Simulation summary

Formula & Symmetry & Case & Theory & Remark & Result \\
\hline
Ga2Al2P3Sb & C2 & - & LDA & - & minimum optical phonon frequency ω$_{min}$ at the Γ point (imaginary modes negative) 91.68 cm-1 \\
rhombohedral MgGeO$_{3}$ & R32 & - & PBEsol & - & effective mass of electrons 0.30 m₀ \\
tetragonal YSi$_{2}$TaSe$_{8}$ & I-4m2 & - & MS0 & - & directional harmonic mean hole mass ⟨1/m$_{h}$*⟩⁻¹ 0.939 m₀ \\
MgHfP2 & R-3m & - & r2SCAN & - & density of states N(E) averaged over approximately E$_{F}$ ± 0.4 eV 0.132 states/eV per atom; highest zone-center phonon frequency of the computed cell 345.3 cm-1 \\
D022 NbAl$_{3}$ & - & - & LDA & without LO-TO splitting & maximum zone-center phonon frequency (no LO-TO splitting) 363 cm-1 \\
tetragonal Sr$_{2}$Ca$_{2}$Ru$_{4}$SiGe$_{3}$ & I4mm & +0.8% equibiaxial strain in (001) & r2SCAN & - & density of states N(E) averaged over approximately E$_{F}$ ± 0.4 eV 0.377 states/eV per atom; elastic strain energy 1.417 meV atom⁻¹; mean in-plane stress σ$_{∥}$ (positive = tensile) 1.345 GPa \\
rutile HfO$_{2}$ & - & -1% equibiaxial strain in (001) & PET-OMat-S (machine-learned potential) & - & elastic strain energy 2.920 meV atom⁻¹; mean in-plane stress σ$_{∥}$ (positive = tensile) -3.720 GPa \\
V2In & I4/mmm & +3% uniaxial strain along [001] & HSE06 & - & calculated band-gap energy 0.00 eV \\
trigonal GaB$_{2}$P$_{2}$Sb & P3m1 & pressure: 20 GPa & PBEsol & without LO-TO splitting & maximum zone-center phonon frequency (no LO-TO splitting) 837 cm-1 \\
Ti4C & I41/amd & - & PET-OMat-S (machine-learned potential) & - & C$_{44}$ 47.51 GPa; Poisson's ratio (Hill) 0.309 \\
YTeCl & P4/nmm & - & r2SCAN & - & minimum optical phonon frequency ω$_{min}$ at the Γ point (imaginary modes negative) 77.22 cm-1; mean κ$_{lat}$ (T = 300 K) 3.163 W m⁻¹ K⁻¹; lattice thermal conductivity κ$_{⊥}$ (normal to c) at 300 K 3.618 W m⁻¹ K⁻¹; c-axis phonon thermal conductivity κ$_{ph}$ at T = 300 K 2.254 W m⁻¹ K⁻¹; average lattice thermal conductivity of the isotopically pure crystal at 300 K 3.209 W m⁻¹ K⁻¹ \\
KBaAs & F-43m & - & PBEsol & - & Poisson's ratio (Hill) 0.298; longitudinal sound velocity v$_{l}$ (polycrystalline) 3.303 km/s; shear sound speed (polycrystalline) 1.773 km/s; θ$_{D}$ from the mean sound velocity 175.1 K \\